{"formula": "amorphous Ge–Si–Se (39 at.% Ge, 17 at.% Si and 44 at.% Se)", "xc": "r2SCAN+rVV10", "remark": "a learned potential made the glass; this method failed its lab check; its conductivities tend to be low", "thermal conductivity (Allen-Feldman, 600 K) [W m-1 K-1]": 0.206}